Computed values

(100)-oriented Y5TeSe5 surface (space group C2/m, #12), 12.2 Å thin film by r²SCAN → work function 3.2 eV
(100)-oriented AlZn2BaGe surface (space group I4mm, #107), 6.7 Å thin film by r²SCAN → work function 3.5 eV
SnGe (space group P63/mmc), (0001) surface, 21.2 Å film, hydrogen-capped by TM (remark: doubtful) → work function 4.4 eV
(100)-oriented Rh5Ge2Si surface (space group Pbam, #55), 8.1 Å thin film by r²SCAN → work function 4.5 eV
(110)-oriented Pt4RhV5 surface (space group P4/mmm, #123), 5.7 Å thin film by HSE12s → work function 4.6 eV
(11-20)-oriented GaZr2C surface (space group P63/mmc, #194), 8.2 Å thin film by GGA-PBEsol → work function 3.0 eV
(100)-oriented Ru2CeP2 surface (space group I4/mmm, #139), 8.0 Å thin film by HSE → work function 3.8 eV
(10-11)-oriented Cu7Nb6 surface (space group R-3m, #166), 8.4 Å thin film by HSE → work function 3.8 eV
TiV2NiSi2 (space group R-3m), (11-20) surface, 3.7 Å film by r²SCAN+rVV10 → work function 5.1 eV
(010)-oriented ordered W0.5Mo0.5 surface (space group Cmme, #67), 8.9 Å thin film by r²SCAN → work function 4.7 eV
(0001)-oriented ZnLi2Si surface (space group P63/mmc, #194), 8.1 Å thin film by MS-PBEl (remark: doubtful) → work function 2.1 eV
(110)-oriented Fe2Sc3Mg surface (space group P4/mmm, #123), 11.0 Å thin film by HSE (remark: doubtful) → work function 3.4 eV
VSnPtSe6 (space group Cm), sheet, 2 layers by rVV10 (remark: doubtful) → work function 5.6 eV
(10-10)-oriented Pt3Ba surface (space group R-3m, #166), 3.9 Å thin film by LDA → work function 3.0 eV
(10-10)-oriented platinum monoboride surface (space group P-3m1, #164), 15.9 Å thin film by MS-B86bl (remark: doubtful) → work function 5.4 eV
GdLa2O3, (10-10) film, about 9 Å thick (on the ordered crystal's own axes) by HSE → work function 3.1 eV
(100)-oriented Ni8Co3 surface (space group C2/m, #12), 11.3 Å thin film by LDA → work function 4.5 eV
Co3AlSi5 (space group C2/c), (110) surface, 9.7 Å film by r²SCAN → work function 4.7 eV
NiCo2Te6 (space group P-31m, #162), ultrathin sheet, number of layers: 1 by LDA → work function 5.0 eV
Zr3CoBi (space group P21/m), (001) surface, 13.9 Å film by r²SCAN+rVV10 → work function 3.4 eV
(110)-oriented GaZnMg4 surface (space group P4/mmm, #123), 11.5 Å thin film by r²SCAN+rVV10 → work function 3.9 eV
(110)-oriented InAuMg surface (space group F-43m, #216), 9.1 Å thin film by GGA-PBEsol → work function 4.2 eV
(10-10)-oriented Al3Ni2PdHf3 surface (space group P-62m, #189), 12.0 Å thin film by r²SCAN+rVV10 → work function 4.1 eV
(101)-oriented IrFe5 surface (space group P4/mmm, #123), 10.7 Å thin film by HSE → work function 4.0 eV